compound & symmetry & system & functional & TC (energy-mapping method) [K] \\
\hline
FeLi3O4 & I-42m, #121 & transition: Curie & r2SCAN+U fit to orders, Monte Carlo & 72 \\
Fe8Ge3O16 & P1, #1 & transition: Curie & r2SCAN+U fit to orders, Monte Carlo & 305 \\
MnRbCl4 & R-3, #148 & transition: Curie & r2SCAN+U fit to orders, Monte Carlo & 258 \\
MnNiF4 & P2/c, #13 & transition: Curie & r2SCAN+U fit to orders, Monte Carlo & 78 \\